Compound; Symmetry; Functional; net magnetic moment excluding Pr 4f moments [μB per formula unit]; Magnetisation without the praseodymium 4f contribution [T]
Pr₃GdAl₄O₁₂; R32, No. 155; r²SCAN; 7; 0.38
Rb4Ce3PrS8; R-3m; r2SCAN+rVV10; 1; 0.025